[DFT-r2SCAN] SnGe [P3m1], Sb substituting for Ge (site 1 of 3), 1 in 12: density of states within about 0.4 eV of the Fermi energy = 0.161 states/eV per atom
[PBE+D3(BJ)] HfSnTe₃S [Pm]: density of states within about 0.4 eV of the Fermi energy = 0.328 states/eV per atom, mixing enthalpy with respect to P2/m HfSnS₄ and P2/m HfSnTe₄ = -22.14 meV/atom
[DFT-r2SCAN] CrFeB₄ [P-6m2], nickel atom occupying an iron lattice site (NiFe), 1/4 substitution: density of states within about 0.4 eV of the Fermi energy = 0.418 states/eV per atom
[DFT-PBEsol] Zr₂CN [Pmmm], neutral zirconium vacancy defect (VZr) (next to 2 C and 4 N), biaxial ε∥ = +3% in (100) ({110} in cubic indices), 32 atoms/cell: density of states within about 0.4 eV of the Fermi energy = 0.209 states/eV per atom
[DFT-PBEsol] FePtNi₆ [P4/mmm], gold atom occupying a nickel lattice site (AuNi) (next to 8 Ni and 4 Pt), Au doping level: 16.7%: density of states within about 0.4 eV of the Fermi energy = 1.105 states/eV per atom, spin polarization P close to the Fermi level = -44.58 %, total spin magnetic moment of the cell = 5.936 Bohr magnetons, largest atomic spin magnetic moment = 2.833 Bohr magnetons
[DFT-PBE] CdSnSb₂ [R3m], sulfur atom occupying an antimony lattice site (SSb) (next to 1 Cd and 3 Sn), 1/14 substitution: density of states within about 0.4 eV of the Fermi energy = 0.324 states/eV per atom
[BLYP] C40 tantalum disilicide [P6₂22]: density of states within about 0.4 eV of the Fermi energy = 0.300 states/eV per atom
[DFT-r2SCAN] SrPd₂Ge₂ [I4/mmm], yttrium atom occupying a strontium lattice site (YSr), 1/5 substitution: density of states within about 0.4 eV of the Fermi energy = 0.517 states/eV per atom
[DFT-PBE] PtPdSi₂ [P2₁/m]: density of states within about 0.4 eV of the Fermi energy = 0.260 states/eV per atom
[DFT-PBEsol] TiW₂NbSi₄ [Pmm2], neutral tungsten vacancy defect (VW) (next to 6 Si, 4 Ti and 2 W), 32-site supercell: density of states within about 0.4 eV of the Fermi energy = 0.521 states/eV per atom
[DFT-r2SCAN] LaRuSi [P4/nmm], As substituting for Si, 1 in 8: density of states within about 0.4 eV of the Fermi energy = 0.619 states/eV per atom
[DFT-PBEsol] HfTiN2 [P2/m], neutral N vacancy (site 2 of 4), 24-atom cell: density of states within about 0.4 eV of the Fermi energy = 0.381 states/eV per atom